When w-Al<sub>0.75</sub>Sc<sub>0.25</sub>N:Y with Y at 12.5% of cation sites (fully relaxed Al<sub>30</sub>Sc<sub>12</sub>Y<sub>6</sub>N<sub>48</sub> supercell, one special quasi-random structure) is calculated with DFT (r2SCAN) (remark: the same calculation in r2SCAN+rVV10 missed its lab check), the electronic dielectric constant in the basal plane is 5.10 and the high-frequency relative permittivity ε<sub>∞</sub> along c is 5.32.

We ran DFT-LDA on wz-ZnO with La and compensating vacancies on 8.33% and 4.17% of the cation lattice sites, respectively (fully relaxed Zn<sub>42</sub>La<sub>4</sub>O<sub>48</sub> supercell, one special quasi-random structure) (remark: the same calculation in r2SCAN+rVV10 missed its lab check) and found that its electronic dielectric constant in the basal plane is 4.73 and its high-frequency relative permittivity ε<sub>∞</sub> along c is 4.86.

When wurtzite Al0.67Sc0.33N with Gd on 12.5% of the cation sites (stress-free, one quasi-random Al26Sc16Gd6N48 cell) is calculated with hybrid DFT (HSE06) (remark: the same calculation in r2SCAN+rVV10 missed its lab check), the electronic dielectric constant in the basal plane is 5.08 and the high-frequency relative permittivity ε<sub>∞</sub> along c is 5.28.

We ran DFT (r2SCAN) on wurtzite Al<sub>0.67</sub>Sc<sub>0.33</sub>N carrying Mg on the cation sublattice at 4.17% site occupancy and O on the anion sublattice at 4.17% site occupancy (fully relaxed Al<sub>30</sub>Sc<sub>16</sub>Mg<sub>2</sub>N<sub>46</sub>O<sub>2</sub> supercell, one special quasi-random structure) (remark: the same calculation in r2SCAN+rVV10 missed its lab check) and found that its electronic dielectric constant in the basal plane is 4.89 and its high-frequency relative permittivity ε<sub>∞</sub> along c is 5.13.

When wurtzite GaN with Ca on 8.33% of the cation sites and Ge on 8.33% of the cation sites (stress-free, one quasi-random Ga40Ca4Ge4N48 cell) is calculated with DFT (r2SCAN) (remark: the same calculation in r2SCAN+rVV10 missed its lab check), the electronic dielectric constant in the basal plane is 5.52 and the high-frequency relative permittivity ε<sub>∞</sub> along c is 5.66.

When wurtzite GaN with B on 8.33% of the cation sites ((0001) film at -3% biaxial strain, one quasi-random Ga44B4N48 cell) is calculated with DFT (PBEsol) (remark: the same calculation in r2SCAN+rVV10 missed its lab check), the electronic dielectric constant in the basal plane is 5.59 and the high-frequency relative permittivity ε<sub>∞</sub> along c is 6.08.

When wurtzite AlN with Sr on 12.5% of the cation sites and Zr on 12.5% of the cation sites (stress-free, one quasi-random Al36Sr6Zr6N48 cell) is calculated with hybrid DFT (HSE06) (remark: the same calculation in r2SCAN+rVV10 missed its lab check), the electronic dielectric constant in the basal plane is 4.81 and the high-frequency relative permittivity ε<sub>∞</sub> along c is 4.95.

We ran DFT-LDA on wurtzite AlN with Lu on 33.3% of the cation sites ((0001) film at -2% biaxial strain, one quasi-random Al32Lu16N48 cell) (remark: the same calculation in r2SCAN+rVV10 missed its lab check) and found that its electronic dielectric constant in the basal plane is 5.46 and its high-frequency relative permittivity ε<sub>∞</sub> along c is 5.61.

We ran DFT (PBEsol) on wurtzite AlN with Zr on 12.5% of the cation sites and compensating vacancies on 4.17% of the cation sites (stress-free, one quasi-random Al40Zr6N48 cell) (remark: the same calculation in r2SCAN+rVV10 missed its lab check) and found that its electronic dielectric constant in the basal plane is 5.11 and its high-frequency relative permittivity ε<sub>∞</sub> along c is 5.35.

When Sc-substituted wurtzite GaN (16.7% of all cation sites) with substitution limited to every second c-plane cation layer (supercell of Ga<sub>40</sub>Sc<sub>8</sub>N<sub>48</sub>, σ<sub>ij</sub> = 0 for all components) is calculated with DFT (PBEsol) (remark: the same calculation in r2SCAN+rVV10 missed its lab check), the electronic dielectric constant in the basal plane is 6.10 and the high-frequency relative permittivity ε<sub>∞</sub> along c is 6.22.

We ran r²SCAN+rVV10 on w-GaN:La with La at 8.33% of cation sites ((0001) film, in-plane biaxial strain +1%, a single quasi-random Ga<sub>44</sub>La<sub>4</sub>N<sub>48</sub> configuration) (remark: this method missed its lab check) and found that its electronic dielectric constant in the basal plane is 5.90 and its high-frequency relative permittivity ε<sub>∞</sub> along c is 5.95.

When wurtzite Ga0.75Sc0.25N with Al on 50% of the cation sites (stress-free, one quasi-random Al24Sc12Ga12N48 cell) is calculated with DFT (r2SCAN) (remark: the same calculation in r2SCAN+rVV10 missed its lab check), the electronic dielectric constant in the basal plane is 5.06 and the high-frequency relative permittivity ε<sub>∞</sub> along c is 5.24.

When wz-Al<sub>0.67</sub>Sc<sub>0.33</sub>N with Ge and compensating vacancies on 12.5% and 4.17% of the cation lattice sites, respectively (fully relaxed Al<sub>24</sub>Sc<sub>16</sub>Ge<sub>6</sub>N<sub>48</sub> supercell, one special quasi-random structure) is calculated with hybrid DFT (HSE06) (remark: the same calculation in r2SCAN+rVV10 missed its lab check), the electronic dielectric constant in the basal plane is 4.85 and the high-frequency relative permittivity ε<sub>∞</sub> along c is 5.04.

We ran DFT (PBEsol) on wurtzite ZnO with Be on 25% of the cation sites ((0001) film at -1% biaxial strain, one quasi-random Zn36Be12O48 cell) (remark: the same calculation in r2SCAN+rVV10 missed its lab check) and found that its electronic dielectric constant in the basal plane is 4.29 and its high-frequency relative permittivity ε<sub>∞</sub> along c is 4.43.

We ran DFT (PBEsol) on wurtzite GaN alloyed with Sr and Hf at 12.5% and 12.5% of the cation sites, respectively (fully relaxed Ga<sub>36</sub>Sr<sub>6</sub>Hf<sub>6</sub>N<sub>48</sub> supercell, one special quasi-random structure) (remark: the same calculation in r2SCAN+rVV10 missed its lab check) and found that its electronic dielectric constant in the basal plane is 6.51 and its high-frequency relative permittivity ε<sub>∞</sub> along c is 6.66.

We ran hybrid DFT (HSE06) on wurtzite ZnO alloyed with Li and Sc at 4.17% and 4.17% of the cation sites, respectively (fully relaxed Zn<sub>44</sub>Li<sub>2</sub>Sc<sub>2</sub>O<sub>48</sub> supercell, one special quasi-random structure) (remark: the same calculation in r2SCAN+rVV10 missed its lab check) and found that its electronic dielectric constant in the basal plane is 3.65 and its high-frequency relative permittivity ε<sub>∞</sub> along c is 3.71.

We ran DFT-LDA on wurtzite AlN with In on 4.17% of the cation sites and Lu on 4.17% of the cation sites (stress-free, one quasi-random Al44In2Lu2N48 cell) (remark: the same calculation in r2SCAN+rVV10 missed its lab check) and found that its electronic dielectric constant in the basal plane is 4.69 and its high-frequency relative permittivity ε<sub>∞</sub> along c is 4.90.

We ran DFT-LDA on wurtzite AlN alloyed with Mg and Si at 8.33% and 8.33% of the cation sites, respectively ((0001) film, in-plane biaxial strain +2%, a single quasi-random Al<sub>40</sub>Mg<sub>4</sub>Si<sub>4</sub>N<sub>48</sub> configuration) (remark: the same calculation in r2SCAN+rVV10 missed its lab check) and found that its electronic dielectric constant in the basal plane is 4.54 and its high-frequency relative permittivity ε<sub>∞</sub> along c is 4.74.

When w-GaN:In with In at 33.3% of cation sites (fully relaxed Ga<sub>32</sub>In<sub>16</sub>N<sub>48</sub> supercell, one special quasi-random structure) is calculated with DFT (PBEsol) (remark: the same calculation in r2SCAN+rVV10 missed its lab check), the electronic dielectric constant in the basal plane is 6.87 and the high-frequency relative permittivity ε<sub>∞</sub> along c is 7.10.

When w-AlN:Lu with Lu at 8.33% of cation sites ((0001) film, in-plane biaxial strain 0%, a single quasi-random Al<sub>44</sub>Lu<sub>4</sub>N<sub>48</sub> configuration) is calculated with DFT (r2SCAN) (remark: the same calculation in r2SCAN+rVV10 missed its lab check), the electronic dielectric constant in the basal plane is 4.40 and the high-frequency relative permittivity ε<sub>∞</sub> along c is 4.59.

When wurtzite AlN alloyed with Zn and Ti at 16.7% and 16.7% of the cation sites, respectively ((0001) film, in-plane biaxial strain +3%, a single quasi-random Al<sub>32</sub>Zn<sub>8</sub>Ti<sub>8</sub>N<sub>48</sub> configuration) is calculated with DFT (PBEsol) (remark: the same calculation in r2SCAN+rVV10 missed its lab check), the electronic dielectric constant in the basal plane is 5.88 and the high-frequency relative permittivity ε<sub>∞</sub> along c is 6.32.

We ran r²SCAN+rVV10 on wurtzite-type GaN (film orientation (0001), biaxial strain ε = +2%) (remark: this method missed its lab check) and found that its electronic dielectric constant in the basal plane is 5.57 and its high-frequency relative permittivity ε<sub>∞</sub> along c is 5.57.

We ran hybrid DFT (HSE06) on wurtzite Al<sub>0.67</sub>Sc<sub>0.33</sub>N carrying Si on the cation sublattice at 4.17% site occupancy and C on the anion sublattice at 4.17% site occupancy (fully relaxed Al<sub>30</sub>Sc<sub>16</sub>Si<sub>2</sub>C<sub>2</sub>N<sub>46</sub> supercell, one special quasi-random structure) (remark: the same calculation in r2SCAN+rVV10 missed its lab check) and found that its electronic dielectric constant in the basal plane is 4.86 and its high-frequency relative permittivity ε<sub>∞</sub> along c is 5.12.

When wurtzite AlN alloyed with Mg and Ti at 16.7% and 16.7% of the cation sites, respectively (fully relaxed Al<sub>32</sub>Mg<sub>8</sub>Ti<sub>8</sub>N<sub>48</sub> supercell, one special quasi-random structure) is calculated with r²SCAN+rVV10 (remark: this method missed its lab check), the electronic dielectric constant in the basal plane is 4.95 and the high-frequency relative permittivity ε<sub>∞</sub> along c is 5.26.

We ran DFT-LDA on w-GaN:Gd with Gd at 16.7% of cation sites ((0001) film, in-plane biaxial strain -1%, a single quasi-random Ga<sub>40</sub>Gd<sub>8</sub>N<sub>48</sub> configuration) (remark: the same calculation in r2SCAN+rVV10 missed its lab check) and found that its electronic dielectric constant in the basal plane is 6.21 and its high-frequency relative permittivity ε<sub>∞</sub> along c is 6.37.

When w-GaN:Lu with Lu at 33.3% of cation sites ((0001) film, in-plane biaxial strain 0%, a single quasi-random Ga<sub>32</sub>Lu<sub>16</sub>N<sub>48</sub> configuration) is calculated with DFT (PBEsol) (remark: the same calculation in r2SCAN+rVV10 missed its lab check), the electronic dielectric constant in the basal plane is 6.33 and the high-frequency relative permittivity ε<sub>∞</sub> along c is 6.52.

We ran DFT (PBEsol) on wurtzite GaN carrying Zn on the cation sublattice at 2.08% site occupancy and O on the anion sublattice at 2.08% site occupancy (fully relaxed Ga<sub>47</sub>ZnN<sub>47</sub>O supercell, one special quasi-random structure) (remark: the same calculation in r2SCAN+rVV10 missed its lab check) and found that its electronic dielectric constant in the basal plane is 5.83 and its high-frequency relative permittivity ε<sub>∞</sub> along c is 6.02.

When w-GaN:Sc with Sc at 8.33% of cation sites ((0001) film, in-plane biaxial strain +2%, a single quasi-random Ga<sub>44</sub>Sc<sub>4</sub>N<sub>48</sub> configuration) is calculated with DFT-LDA (remark: the same calculation in r2SCAN+rVV10 missed its lab check), the electronic dielectric constant in the basal plane is 5.95 and the high-frequency relative permittivity ε<sub>∞</sub> along c is 6.02.

When wurtzite GaN alloyed with Be and Hf at 25% and 25% of the cation sites, respectively (fully relaxed Ga<sub>24</sub>Be<sub>12</sub>Hf<sub>12</sub>N<sub>48</sub> supercell, one special quasi-random structure) is calculated with hybrid DFT (HSE06) (remark: the same calculation in r2SCAN+rVV10 missed its lab check), the electronic dielectric constant in the basal plane is 5.50 and the high-frequency relative permittivity ε<sub>∞</sub> along c is 5.68.

We ran DFT (r2SCAN) on wurtzite GaN alloyed with Zn and Si at 8.33% and 8.33% of the cation sites, respectively (fully relaxed Ga<sub>40</sub>Zn<sub>4</sub>Si<sub>4</sub>N<sub>48</sub> supercell, one special quasi-random structure) (remark: the same calculation in r2SCAN+rVV10 missed its lab check) and found that its electronic dielectric constant in the basal plane is 5.34 and its high-frequency relative permittivity ε<sub>∞</sub> along c is 5.53.

We ran DFT-LDA on wurtzite GaN alloyed with Li and P at 4.17% and 4.17% of the cation sites, respectively (fully relaxed Ga<sub>44</sub>Li<sub>2</sub>P<sub>2</sub>N<sub>48</sub> supercell, one special quasi-random structure) (remark: the same calculation in r2SCAN+rVV10 missed its lab check) and found that its electronic dielectric constant in the basal plane is 5.62 and its high-frequency relative permittivity ε<sub>∞</sub> along c is 5.79.

We ran hybrid DFT (HSE06) on w-ZnO:Be with Be at 33.3% of cation sites (fully relaxed Zn<sub>32</sub>Be<sub>16</sub>O<sub>48</sub> supercell, one special quasi-random structure) (remark: the same calculation in r2SCAN+rVV10 missed its lab check) and found that its electronic dielectric constant in the basal plane is 3.47 and its high-frequency relative permittivity ε<sub>∞</sub> along c is 3.54.